First-principles data

La4O2Te3S (Cm)
functional: PBEsol
ΔE_f: -2.35 eV per atom

tetragonal PbTiO3 (P4mm), +1.5% shear strain between [001] and [100]
functional: PBEsol
remark: without LO-TO splitting
maximum zone-center phonon frequency (no LO-TO splitting): 677 cm^-1
experiment: unstrained PbTiO3 (tetragonal, P4mm): highest zone-centre phonon 794 cm⁻¹ (single crystal, A1(LO3) mode, Raman)

VW3 (Immm), in the TaW3 lattice
functional: r2SCAN
mean NN distance: 2.766 angstrom
average V-site bond length (8 nearest neighbors): 2.769 angstrom

BaLi2P2 (I4/mmm)
functional: r2SCAN
cell volume per atom: 19.9 Å³ per atom